Computed values

1. rutile GeO2, Ge-site vanadium, charge -1, spin 1, about D2h symmetry, nucleus: Ge with 6 O at 1.84 to 1.92 Å, 3.44 Å from the atom with the most spin, mean of 4 alike: PBEsol on HSE06 geometries quadrupole coupling eQVzz/h of ⁷³Ge 22.1 MHz, net spin on the atom (in its Voronoi cell) 0.005 electrons
2. GaN, N–Ge complex (N(i)–Ge(Ga)), charge +1, spin 1/2, about C1 symmetry, nucleus: Ge with 4 N at 1.80 to 1.88 Å, part of the defect, 2.66 Å from the atom with the most spin: hybrid DFT (HSE06) (remark: the sign means little, as η is near 1) quadrupole coupling eQVzz/h of ⁷³Ge 15.7 MHz, field-gradient asymmetry η 0.93